DFT results

| Compound | Space group | Method | Volume [A^3/atom] |
|---|---|---|---|
| ZrNi6Si6 | P6/mmm | DFT-PBEsol | 12 |
| MgHfZrPd | P4mm, tetragonal | DFT-PBEsol | 19 |